tetragonal ordered Ta0.5Nb0.5Ru3 in P4/mmm, under biaxial strain of +1.6% in the (001) plane, other dimensions fixed by DFT (LDA) -> average nearest-neighbour interatomic distance 2.724 angstrom, shortest bond length from Nb to its first coordination sphere 2.725 angstrom, maximum first-shell bond length around niobium 2.746 angstrom
rhombohedral AlBN2 in R3m, under biaxial strain of +2% in the (0001) plane, other dimensions fixed by DFT-PBEsol -> average nearest-neighbour interatomic distance 1.658 angstrom, shortest bond length from B to its first coordination sphere 1.522 angstrom, maximum first-shell bond length around boron 1.522 angstrom
rhombohedral InGaZnO4 in R3m, under biaxial strain of +2% in the (0001) plane, other dimensions fixed by DFT-PBEsol -> average nearest-neighbour interatomic distance 2.009 angstrom, shortest bond length from Zn to its first coordination sphere 1.999 angstrom, maximum first-shell bond length around zinc 2.028 angstrom
tetragonal ZrMg in P4/mmm, lattice fixed to that of PdMg by DFT-PBEsol -> average nearest-neighbour interatomic distance 2.727 angstrom, average Zr-site bond length (14 nearest neighbors) 2.906 angstrom
HfSSe, atomically thin sheet, in-plane ε_xx = ε_yy = +1% by DFT-r2SCAN -> average nearest-neighbour interatomic distance 2.586 angstrom, vertical height h between the lowest and highest atoms 3.241 angstrom, shortest bond length from Se to its first coordination sphere 2.664 angstrom, maximum first-shell bond length around selenium 2.688 angstrom
cubic NaCaIn3P4 in P-43m, lattice fixed to that of NaSrIn3P4 by DFT-PBE -> average nearest-neighbour interatomic distance 2.713 angstrom, average Ca-site bond length (4 nearest neighbors) 2.809 angstrom
trigonal ordered Nb0.5Ta0.5N in P-3m1, lattice fixed to that of HfTaN2 by DFT-PBE -> average nearest-neighbour interatomic distance 2.262 angstrom, average Nb-site bond length (6 nearest neighbors) 2.300 angstrom
wurtzite AlN in P6_3mc, -4.5% strain along the [11-20] axis, no transverse cell relaxation by DFT-PBE -> average nearest-neighbour interatomic distance 1.867 angstrom, shortest bond length from N to its first coordination sphere 1.867 angstrom, maximum first-shell bond length around nitrogen 1.893 angstrom
YGaAlN3 in P21, +2.4% uniaxial strain along [010], other dimensions held by DFT-PBE -> average nearest-neighbour interatomic distance 1.985 angstrom, shortest bond length from N to its first coordination sphere 1.905 angstrom, maximum first-shell bond length around nitrogen 2.032 angstrom
rhombohedral Mo6SbSe8 in R-3, lattice fixed to that of Mo6SbS8 by DFT-PBEsol -> average nearest-neighbour interatomic distance 2.461 angstrom, average Se-site bond length (4 nearest neighbors) 2.523 angstrom
AlBNP in P3m1, on the lattice of AlBNAs by rVV10 -> average nearest-neighbour interatomic distance 1.923 angstrom, average P-site bond length (3 nearest neighbors) 2.142 angstrom
hexagonal GeTiO4 in P6_3, lattice fixed to that of GeSiO4 by DFT-PBEsol -> average nearest-neighbour interatomic distance 1.725 angstrom, average Ti-site bond length (4 nearest neighbors) 1.782 angstrom
tetragonal Sr3HfTiO7 in I4mm, under biaxial strain of +2% in the (110) plane, other dimensions fixed by DFT-r2SCAN -> average nearest-neighbour interatomic distance 2.165 angstrom, shortest bond length from Hf to its first coordination sphere 2.029 angstrom, maximum first-shell bond length around hafnium 2.126 angstrom
hexagonal CdS in P6_3/mmc, +2% strain along the [11-20] axis, no transverse cell relaxation by DFT-PBEsol -> average nearest-neighbour interatomic distance 2.717 angstrom, shortest bond length from S to its first coordination sphere 2.717 angstrom, maximum first-shell bond length around sulfur 2.746 angstrom
GeBi2Te4 in R3m, on the lattice of GeIn2Te4 by r2SCAN+rVV10 -> average nearest-neighbour interatomic distance 2.976 angstrom, average Bi-site bond length (6 nearest neighbors) 3.105 angstrom
GeGa2Se4, sheet by DFT-PBEsol -> average nearest-neighbour interatomic distance 2.552 angstrom, vertical height h between the lowest and highest atoms 9.399 angstrom, a 3.730 angstrom, average Ga-site bond length (6 nearest neighbors) 2.634 angstrom
orthorhombic ordered In0.8Ga0.2As in Imm2, shear strain of +0.75% between the [010] and [100] directions by DFT-r2SCAN -> average nearest-neighbour interatomic distance 2.569 angstrom, shortest bond length from Ga to its first coordination sphere 2.463 angstrom, maximum first-shell bond length around gallium 2.521 angstrom
tetragonal ordered TiPtSi0.5Ge0.5 in P-4m2, under biaxial strain of +1.6% in the (001) plane, other dimensions fixed by DFT-PBE -> average nearest-neighbour interatomic distance 2.590 angstrom, shortest bond length from Pt to its first coordination sphere 2.567 angstrom, maximum first-shell bond length around platinum 2.633 angstrom
monoclinic ordered Hf0.5Ti0.5Si0.75Ge0.25 in Pm, shear strain of +5.4% between the [001] and [010] directions by DFT-PBE -> average nearest-neighbour interatomic distance 2.530 angstrom, shortest bond length from Ge to its first coordination sphere 2.526 angstrom, maximum first-shell bond length around germanium 2.896 angstrom
hexagonal Ag6MnO4 in P6_3mc, lattice fixed to that of Na6MnO4 by DFT-PBEsol -> average nearest-neighbour interatomic distance 2.091 angstrom, average Ag-site bond length (3 nearest neighbors) 2.485 angstrom
rhombohedral ordered Cd0.5Zn0.5SnO3 in R3, lattice fixed to that of MgZnSn2O6 by DFT-PBE -> average nearest-neighbour interatomic distance 2.045 angstrom, average Cd-site bond length (6 nearest neighbors) 2.309 angstrom
hexagonal NbC in P6_3mc, lattice fixed to that of NbN by DFT-PBE -> average nearest-neighbour interatomic distance 2.055 angstrom, average C-site bond length (4 nearest neighbors) 2.064 angstrom
monoclinic MoSn2Se6 in C2/m, lattice fixed to that of MoSn2S6 by rev-vdW-DF2 -> average nearest-neighbour interatomic distance 2.589 angstrom, average Se-site bond length (3 nearest neighbors) 2.641 angstrom
TiNbS3Te in P3m1, on the lattice of TiReS3Te by PBE+D3(BJ) -> average nearest-neighbour interatomic distance 2.490 angstrom, average Nb-site bond length (6 nearest neighbors) 2.471 angstrom
tetragonal BaPbNb2O6 in P4/mmm, lattice fixed to that of BaPbTi2O6 by DFT-PBEsol -> average nearest-neighbour interatomic distance 2.135 angstrom, average Nb-site bond length (6 nearest neighbors) 1.973 angstrom
trigonal ordered Hf0.6Zr0.4S2 in P-3m1, shear strain of +4.5% between the [1-100] and [11-20] directions by PBE+D3(BJ) -> average nearest-neighbour interatomic distance 2.529 angstrom, shortest bond length from S to its first coordination sphere 2.526 angstrom, maximum first-shell bond length around sulfur 2.569 angstrom
rhombohedral ordered Mg0.625Zn0.375S0.125Se0.875 in R3m, lattice fixed to that of Cd5Zn3SSe7 by DFT-PBEsol -> average nearest-neighbour interatomic distance 2.525 angstrom, average Mg-site bond length (4 nearest neighbors) 2.575 angstrom
tetragonal CaGaN in P4/nmm, under biaxial strain of +1.6% in the (001) plane, other dimensions fixed by DFT-PBEsol -> average nearest-neighbour interatomic distance 2.025 angstrom, shortest bond length from N to its first coordination sphere 1.846 angstrom, maximum first-shell bond length around nitrogen 1.846 angstrom
CdZnF4 in Cmmm, -3% uniaxial strain along [100], other dimensions held by DFT-PBEsol -> average nearest-neighbour interatomic distance 2.033 angstrom, shortest bond length from F to its first coordination sphere 1.944 angstrom, maximum first-shell bond length around fluorine 2.227 angstrom
hexagonal CdC6 in P6/mmm by DFT-PBE -> average nearest-neighbour interatomic distance 1.831 angstrom, a 4.272 angstrom
AuBr, atomically thin sheet, in-plane ε_xx = ε_yy = +2% by DFT-PBE -> average nearest-neighbour interatomic distance 2.479 angstrom, vertical height h between the lowest and highest atoms 3.914 angstrom, shortest bond length from Br to its first coordination sphere 2.479 angstrom, maximum first-shell bond length around bromine 2.479 angstrom
hexagonal BaPd5 in P6/mmm, shear strain of +4.5% between the [11-20] and [1-100] directions by DFT (LDA) -> average nearest-neighbour interatomic distance 2.722 angstrom, shortest bond length from Pd to its first coordination sphere 2.636 angstrom, maximum first-shell bond length around palladium 2.770 angstrom